Calculated properties

compound, space group, theory, elastic constant C33 [GPa], elastic constant C44 [GPa], Drude plasma energy ħω_p averaged over directions [eV], in-plane Drude plasma frequency [eV], c-axis unscreened plasma energy [eV], mean ρ0 × λ over crystal directions [10⁻¹⁶ Ω m²]
Rh4SiP, R-3m, GGA-PBEsol, 299.4, 125.3, 7.045, 6.930, 7.268, 7.662